DFT results

c-boron nitride, (C_N–C_N) defect complex, charge +1, spin 1/2, about C2v symmetry, nucleus: B with 3 N at 1.56 to 1.57 Å and 1 C at 1.57 Å, 1.57 Å from the atom with the most spin, mean of 4 alike
functional: DD-PBE0 on HSE06 geometries
a_iso(¹¹B): -7.43 MHz
A_dip(¹¹B) (A∥ = A_iso + 2A_dip): 1.12 MHz
¹¹B quadrupolar coupling constant CQ: -1.03 MHz
∫(ρ↑ − ρ↓) dV over the atom's Voronoi cell: 0.003 electrons